{"compound": "ordered Si0.5Ge0.5", "space_group": "#1", "system": "neutral vacancy on the germanium sublattice (site 3 of 7), calculated in a cell of 28 atoms", "method": "r2SCAN", "mean outward displacement of first-shell atoms from the defect site [angstrom]": -0.278, "largest displacement magnitude among host-lattice atoms [angstrom]": 0.753}
{"compound": "Hf5In3", "space_group": "#193", "system": "tungsten-on-hafnium substitution (8-fold site), sublattice concentration 1/20", "method": "BLYP", "remark": "doubtful: it includes the strain energy of another functional's geometry", "ΔE_sub [eV]": 0.83}
{"compound": "Ti3PtSe6", "space_group": "#148", "system": "neutral vacancy on the titanium sublattice (site 2 of 2), 30-site supercell, all Δμ = 0 relative to the elemental phases", "method": "HSE06", "remark": "doubtful: it includes the strain energy of another functional's geometry", "formation energy E_f [eV]": 3.96}
{"compound": "K2HF", "space_group": "#166", "system": "neutral vacancy on the hydrogen sublattice, calculated in a cell of 52 atoms", "method": "HSE12", "theoretical largest eigenvalue gap in the neighborhood of the Fermi level [eV]": 3.121, "theoretical energy gap between occupied and unoccupied states [eV]": 1.644, "total spin moment m_s of the cell [μ_B]": 1, "largest local magnetic moment (spin contribution) [μ_B]": 0.014}
{"compound": "BaCuSO", "space_group": "#47", "method": "HSE06", "density of electronic states g(E) within roughly 0.4 eV on either side of the Fermi level [states/eV per atom]": 0.249, "mixing enthalpy with respect to P4/mmm BaCuO2 and P4/mmm BaCuS2 [meV per atom]": 223.5}
{"compound": "SrLa2(110) surface", "space_group": "#139", "system": "10.6 Å slab", "method": "HSE06", "E_vac − E_F [eV]": 2.61}
{"compound": "Ga2Si2O7", "space_group": "#14", "system": "aluminum-on-gallium substitution, sublattice concentration 1/8", "method": "MACE-MPA-0 (machine-learned potential)", "ΔE_sub [eV]": -2.89}
{"compound": "Cs2CaCl2I2(100) surface", "space_group": "#139", "system": "10.8 Å slab", "method": "PBEsol", "ionization energy [eV]": 5.48}
{"compound": "LuPb2(101) surface", "space_group": "#139", "system": "14.5 Å slab", "method": "r2SCAN", "density of electronic states g(E) within roughly 0.2 eV on either side of the Fermi level [states/eV per atom]": 0.666}
{"compound": "TiSi2", "space_group": "#15", "system": "tantalum-on-titanium substitution, sublattice concentration 1/10", "method": "PET-OMAD-S (machine-learned potential)", "ΔE_sub [eV]": 0.69}
{"compound": "ordered Cs0.75K0.25VN2", "space_group": "#115", "method": "OFR2", "remark": "doubtful", "hole effective mass m_h* harmonically averaged over directions [m0]": 0.275}
{"compound": "Ta3Pd2", "space_group": "#139", "method": "HISS", "density of electronic states g(E) within roughly 0.4 eV on either side of the Fermi level [states/eV per atom]": 0.525}